Within TASK on r2SCAN geometries, Si3Ge:Zn (P-4m2, [Zn] = 7.5×10²⁰ cm⁻³, 2.08% of Si sites) (ordered alloy, periodic array of neutral dopants, site beside 2 Si and 2 Ge, at the undoped r2SCAN lattice, site symmetry mm2, no spin-orbit coupling) (remark: not checked against measurements; another form is close in energy, and other methods may prefer it) is found to have an energy of the conduction valley at 0.33 of the way from Γ to Z relative to the band edge (undoped host) of 0.254 eV and a change on doping in the energy of the conduction valley at 0.33 of the way from Γ to Z relative to the band edge of 0.007 eV.